First-principles data

RPBE run on diffusion of the pair of substitutional Ru and a vacancy on Al sites along the Σ5 (310)[001] symmetric tilt grain boundary in CsCl-type RhAl (remark: not checked against measurements; not relaxed in its magnetic state) finished: energy change on moving the defect from bulk RhAl to the boundary (negative if energetically favourable) = -1.29 eV